DFT (r2SCAN) gives the Mössbauer hyperfine parameters of 57Fe in FeAl6 (space group Cmcm) an isomeric shift of Fe referred to alpha iron of 0.17 mm/s, a Fe quadrupole splitting of 0.35 mm/s, a principal component of the electric field gradient at the iron site of 2.12 ×10²¹ V/m² and an asymmetry parameter η of the Fe EFG tensor of 0.10.

DFT (r2SCAN) predicts that the Mössbauer hyperfine parameters of 57Fe in MoFeSn (space group F-43m) has an isomeric shift of Fe referred to alpha iron of -0.11 mm/s and a Fe quadrupole splitting of 0.00 mm/s.

r2SCAN+rVV10 predicts that the Mössbauer hyperfine parameters of 57Fe in C19H19FeN (space group P2_1) has an isomeric shift of Fe referred to alpha iron of 0.40 mm/s, a Fe quadrupole splitting of 1.85 mm/s, a principal component of the electric field gradient at the iron site of 11.1 ×10²¹ V/m² and an asymmetry parameter η of the Fe EFG tensor of 0.10.

r2SCAN+rVV10 gives the 57Fe Mössbauer spectrum of C10H5F5Fe (space group P21/m) an isomeric shift of Fe referred to alpha iron of 0.36 mm/s, a Fe quadrupole splitting of 2.64 mm/s, a principal component of the electric field gradient at the iron site of 15.9 ×10²¹ V/m² and an asymmetry parameter η of the Fe EFG tensor of 0.01.

DFT (r2SCAN) gives the Mössbauer hyperfine parameters of 57Fe in FeSi4As4 (space group P1) an isomeric shift of Fe referred to alpha iron of 0.20 mm/s, a Fe quadrupole splitting of 0.44 mm/s, a principal component of the electric field gradient at the iron site of 2.61 ×10²¹ V/m² and an asymmetry parameter η of the Fe EFG tensor of 0.39.